r2SCAN+SOC gives BaPtAuGe2 in I-4m2 a cell volume per atom of 22.5 Å³ per atom.
BEEF-vdW gives NiPtAg2O4 in P2/m (+1.5% uniaxial strain along [010]) a cell volume per atom of 13.7 Å³ per atom.
r2SCAN50 gives In5AlP4As2 in P3m1 a cell volume per atom of 24.9 Å³ per atom.
PET-OMat-S (machine-learned potential) gives Hf3ZrCN3 in Pm-3m a cell volume per atom of 12.0 Å³ per atom.